compound & symmetry & case & functional & result \\
\hline
Nb6GaC4 & Cmcm & - & r2SCAN & compression modulus 239 GPa \\
CdBa$_{2}$As$_{2}$ & Cmc2$_{1}$, #36 & - & HSE06 & computed E$_{g}$^dir 1.07 eV; computed E$_{g}$^SOC 1.02 eV \\
SnCdNa$_{2}$S$_{4}$ & I$\bar{4}$2m, #121 & (0 0 1) face & r2SCAN+rVV10 & γ$_{surf}$ 0.53 J/m^2 \\
PrFeSi & P4/nmm & - & r2SCAN & average energy of a set of vacancies 1.74 eV \\